DFT results

CH$_3$O* → CH$_3$* + O* on Ru(10$\bar{1}$1) / RPBE//rev-vdW-DF2 (remark: not checked against measurements) / reaction energy for separately adsorbed reactants and products: -0.81 eV